{"compound": "CrAu₃", "space_group": "Pm-3m", "system": "biaxial ε_∥ = +1%, (001) plane", "method": "PBEsol", "density [g/cm³]": 16.10, "mean distance to the nearest neighbour [Å]": 2.850, "shortest distance from Cr to its first shell of neighbours [Å]": 2.850, "longest distance from Cr to its first shell of neighbours [Å]": 2.886, "strain normal to the (001) plane [%]": -1.534}
{"compound": "SmHO₂", "space_group": "P2₁/m", "method": "PBEsol", "density [g/cm³]": 6.563, "mean distance to the nearest neighbour [Å]": 1.641, "lattice constant a [Å]": 4.325, "lattice constant b [Å]": 3.721, "lattice constant c [Å]": 6.052, "β of the conventional cell [°]": 107.7}
{"compound": "CuAl", "space_group": "R-3m", "method": "r2SCAN", "density [g/cm³]": 5.646, "mean distance to the nearest neighbour [Å]": 2.587, "lattice constant a [Å]": 2.740, "lattice constant c [Å]": 12.28, "shortest distance from Cu to another atom [Å]": 2.587, "lab value": "CuAl (η, C2/m): density = 5.31 g/cm³"}
{"compound": "PtPdLiGa", "space_group": "P4mm", "method": "r2SCAN", "density [g/cm³]": 11.51, "mean distance to the nearest neighbour [Å]": 2.607, "lattice constant a [Å]": 3.071, "lattice constant c [Å]": 5.783, "mean distance from the Li site to its 12 nearest neighbours [Å]": 2.734}